With r²SCAN+U, we obtain for a (100) slab of double perovskite MoMgBa2O6 a specific surface energy of 1.17 J m⁻². With r²SCAN+rVV10, with faces that PET-OMat relaxed and DFT didn't, we obtain for tetragonal Co5Nb4Sb5 (I-4) (face: (0 0 1)) a formation energy of a 5 nm nanoparticle (slabs relaxed with an MLIP only) of -0.150 eV atom⁻¹. With r²SCAN+rVV10, we obtain for Mg8Ni7ZnBi8 (F-43m) a mass per unit volume of 8.08 g/cm3, a decomposition energy ΔE_d (compound minus competing phases) of 20 meV/atom, a cohesive energy per atom of 3.16 eV atom⁻¹ and a density of states at the Fermi energy of 0.39 per eV per atom. Calculations on the (110) surface of LiBiO2(OH)2 (P21/c) with r²SCAN+D4 yield a specific surface energy of 0.65 J m⁻². With r2SCAN, we obtain for orthorhombic AlTi3GeSi4 (Cmc21) a mass per unit volume of 4.46 g/cm3, a decomposition energy ΔE_d (compound minus competing phases) of 23 meV/atom, a cohesive energy per atom of 4.99 eV atom⁻¹ and a density of states at the Fermi energy of 0.24 per eV per atom. With r2SCAN, we obtain for ScAlO3 (P63/mmc) a K_0 of 213 GPa. In experiments on ScAlO3 (orthorhombic perovskite, Pnma), the bulk modulus is 232 GPa (298 K). With r2SCAN, we obtain for orthorhombic Ir2Cr (Immm) a maximum local moment m_max of 2.38 μB, a magnetization of 0.00 T, a magnitude of the spin polarisation P at the Fermi energy of 0.00 % and an energy by which FM order is favored over the best competing order of -190 meV per magnetic atom. Calculations on a (211) slab of tetragonal Bi2AlIn (I-42d) with r²SCAN+rVV10 yield a specific surface energy of 0.55 J m⁻². With HSE06, we obtain for cubic Al2Cr3C (P4132) a maximum local moment m_max of 2.81 μB, a magnetization of 0.40 T and an energy by which FM order is favored over the best competing order of -195 meV per magnetic atom. With r²SCAN+rVV10, we obtain for Be4PoSe3 (I-42m) a mass per unit volume of 5.31 g/cm3, a decomposition energy ΔE_d (compound minus competing phases) of 48 meV/atom and a cohesive energy per atom of 3.95 eV atom⁻¹. With r2SCAN, we obtain for Ti7In2Ga2B8 (P-6m2) a formation enthalpy of -0.82 eV atom⁻¹. Calculations on the (01-11) surface of Li2BaSrSb2 (P-3m1) with r2SCAN yield a valence band maximum below the vacuum level of 2.75 eV. Calculations on orthorhombic Bi3Pd (Cmce) (non-spin-polarized) with r2SCAN yield a calculated E_g of 0.00 eV. With r²SCAN+U+rVV10, we obtain for V2F9 (Cc) (remark: the magnetic order is undecided) a net magnetization of 0.09 μ_B/atom. With r2SCAN, we obtain for LaMoN3 (R3c) a K_0 of 151 GPa. Calculations on Nb12InSi4C6Bi (P-6) with r2SCAN yield a mass per unit volume of 7.63 g/cm3, a decomposition energy ΔE_d (compound minus competing phases) of 142 meV/atom, a cohesive energy per atom of 6.61 eV atom⁻¹ and a density of states at the Fermi energy of 0.45 per eV per atom. Calculations on hexagonal Zn2Cu2ScSr2K (P-6m2) with r²SCAN+rVV10 yield a shear modulus μ of 6 GPa and an elastic modulus (E) of 17 GPa. With PBEsol, we obtain for trigonal Zr3HfLiNaN6 (P3112) a K_0 of 181 GPa. Calculations on Tb3Pd3Ga8 (Cmcm) with r2SCAN yield an average volume per atom of 18.2 Å3/atom. With r2SCAN, we obtain for orthorhombic MgSi2B12 (Pnma) a formation enthalpy of -0.13 eV atom⁻¹. Calculations on a neutral missing tellurium atom (v_Te) in tetragonal LaCa4AsTe4 (I4/m) with r²SCAN+rVV10 yield a net moment change per monovacancy (ΔM_vac) of 0.93 μB. With r²SCAN+rVV10, we obtain for Al2VS4 (Pnma) a shear modulus μ of 47 GPa and an elastic modulus (E) of 118 GPa. With r2SCAN, we obtain for a (-113) slab of triclinic In3Bi2O5F5 (P-1) a specific surface energy of 0.57 J m⁻². With r2SCAN, we obtain for a (010) slab of triclinic Mo2TaTe4 (P-1) a specific surface energy of 0.27 J m⁻².